Hf2GaN (No. 160) | HISS+SOC | computed bandgap: 0.00 eV
Li5AgCu4 (Cmmm) | HSE06 | computed bandgap: 0.00 eV
Li2NaTaS4 (No. 111), +1.5% biaxial strain in the (001) plane | evGW@r2SCAN | computed bandgap: 6.61 eV
YInSc2Ga2N6 (No. 8), on the lattice of YInSc2Al2N6 | RS-DDH | computed bandgap: 2.32 eV
KLaSn2O6 (No. 44), on the lattice of KLaTi2O6 | evGW0@r2SCAN | computed bandgap: 5.60 eV
Ga9NAs8 (No. 157), +2.4% biaxial strain in the (10-10) plane | r2SCAN | computed bandgap: 0.00 eV
KNa2P (No. 59) | r2SCAN0 | computed bandgap: 1.78 eV
chalcopyrite MgSnP2, +1.2% uniaxial strain along [110] | HSE06 | computed bandgap: 2.05 eV
Sn2Cd2STe2Se (Pm), on the lattice of Sn2Ge2STe2Se | r2SCAN | computed bandgap: 0.00 eV
BaAu2O2 (No. 141) | PBEsol | computed bandgap: 1.44 eV
TiNbMoGa (P4mm) | AM05 | computed bandgap: 0.00 eV
AuPd2Sn2Sb (No. 166) | HSE06 | computed bandgap: 0.00 eV